First-principles data

CsBe3SeI5 in C2, monoclinic; r²SCAN+rVV10; net spin moment: 0.0 μB per atom
Mg2Hf2Zr3O12 in P1, triclinic; GGA-PBE; formation energy from the elements: -3.3 eV per atom
SrHfV2O8 in C2/m, monoclinic; r²SCAN; crystal density: 4.48 g/cm^3; energy relative to the most stable decomposition products: 1 meV atom⁻¹; cohesive energy of the solid: 6.43 eV per atom
Mg3Sc2Si3O12 in I-42d; r²SCAN; cell volume per atom: 11 Å3/atom
CuZnGeO4 in Pccm, orthorhombic; r²SCAN; formation energy from the elements: -1.4 eV per atom
Be2PO2F5 in P1, triclinic; GGA-PBE; crystal density: 1.26 g/cm^3; energy relative to the most stable decomposition products: 39 meV atom⁻¹; cohesive energy of the solid: 5.13 eV per atom
stibivanite (VSb2O5) in C2/c; r²SCAN; net spin moment: 0.0 μB per atom
Ni2CoGaSe4 in Cm, monoclinic; r²SCAN; cell volume per atom: 21 Å3/atom